First-principles data

Crystal	System	Functional	Workfunction [eV]
Nb2Se3S	sheet, +1.5% biaxial strain in its plane	DFT-PBEsol	5.75